Simulation summary

* amorphous InGaZnO4 (cooled at 270 K/ps), O atom (bonded to 2 In, 1 Ga and 1 Zn; 3.12 Å from the defect) at interstitial H (charge -1; as a hydroxyl; nearest metals Zn at 2.3 Å, In at 2.5 Å, In at 2.6 Å, In at 2.7 Å and In at 2.9 Å): HSE06 on r2SCAN geometries (remark: such values missed their lab check; a learned potential made the glass; metals trap two of the electrons, and in HSE06 such forms are almost never as stable as charge +1) C_Q (e²qQ/h) of ¹⁷O 2.35 MHz
* amorphous oxide of In and Ga in the atomic ratio 1:1, O atom (bonded to 1 In and 2 Ga at 1.85 to 2.09 Å) (the lower in coupling of 2 such), defect-free, quenched sample 4: r2SCAN with semicore states (remark: such values missed their lab check; a learned potential made the glass) C_Q (e²qQ/h) of ¹⁷O 4.88 MHz
* non-crystalline In–Ga–Zn oxide with [In]:[Ga]:[Zn] = 4:1:1, O atom (bonded to 4 In; 2.98 Å from the defect) at an O vacancy holding one H (charge +1; as H on metal; the missing O was bonded to 3 In and 1 Zn; nearest metals In at 2.0 Å, In at 2.2 Å, Zn at 2.3 Å, In at 2.4 Å and Zn at 3.2 Å): HSE06 on r2SCAN geometries (remark: such values missed their lab check; a learned potential made the glass) C_Q (e²qQ/h) of ¹⁷O -1.34 MHz
* non-crystalline In–Ga–Zn oxide with [In]:[Ga]:[Zn] = 4:2:3, O atom (bonded to 2 In and 2 Zn at 2.02 to 2.21 Å), defect-free, quenched sample 3: LAK on r2SCAN geometries (remark: such values missed their lab check; a learned potential made the glass) C_Q (e²qQ/h) of ¹⁷O 1.45 MHz